## alpha-Al₂O₃ in R3̄c, No. 167, C–Zr complex (C_O–Zr_Al), charge 0, spin 1/2, about C1 symmetry, nucleus: O with 3 Al at 1.84 to 1.98 Å and 1 Zr at 2.08 Å, 4.05 Å from the atom with the most spin
DD-PBE0 on HSE06 geometries results
a_iso(¹⁷O): -17.4 MHz
anisotropic ¹⁷O hyperfine coupling constant b (A∥ = a + 2b): -4.61 MHz
C_Q(¹⁷O): 2.36 MHz
atomic spin population (Voronoi partitioning): 0.024 electrons

## SnCl₂ + BBr₃ → SnBrCl + BBr₂Cl (gas-phase ligand exchange)
ωB97M-V//ωB97X-D3(BJ) results
remark: not checked against measurements
Δ_rH(298 K): -22.5 kJ/mol
molar Gibbs energy change on reaction at 100 °C and a pressure of 1 bar: -27.8 kJ/mol
molar Gibbs energy change on reaction at 200 °C and a pressure of 1 bar: -29.2 kJ/mol
molar Gibbs energy change on reaction at 300 °C and a pressure of 1 bar: -30.5 kJ/mol
molar Gibbs energy change on reaction at 400 °C and a pressure of 1 bar: -31.9 kJ/mol